First-principles data

Compound, Space group, Theory, Result
AgFe2Mo3O12 (silver iron molybdenum oxide), P-1, r2SCAN+U, "electrons per atom (filled shells, O 2p) 4.8; band centre from the valence band top (filled shells, O 2p) -4.36 eV"
Zr3NiGe2, Pnma, DFT (r2SCAN), "electrons per atom (filled shells, Ge 4p) 3.2; band centre from the Fermi level (filled shells, Ge 4p) -2.97 eV"